cesium fluorosilicate (Cs2SiF6) (Fm-3m, cubic), (111) facet; band alignment in G0W0 (on r2SCAN's bands); ionization energy (G0W0) 10.97 eV; EA (G0W0, most stable surface) -1.19 eV
caesium zirconate (Cs2ZrO3) (Cmcm, orthorhombic); QSGW with the vertex; vertex-corrected QSGW band gap 7.26 eV; minimum direct band gap from QSGW with vertex corrections 7.28 eV